DFT results

Calculations on TaNi₇ (C2/m) (spins ferromagnetic) with SCAN+rVV10 yield an electronic DOS in a window of about ±0.4 eV centered on the Fermi energy of 0.998 states/eV per atom, a spin polarisation of the electronic states near the Fermi level of -40.98 % and a maximum local spin moment of 0.753 μB.